{"formula": "BaAg4Te3", "sg": "P4/mmm, #123", "xc": "DFT-HSE06", "calculated band gap [eV]": 0.84}
{"formula": "BiMoO4", "sg": "P-1, #2", "case": "(-111) surface", "xc": "DFT-r2SCAN", "surface energy [J/m²]": 0.33}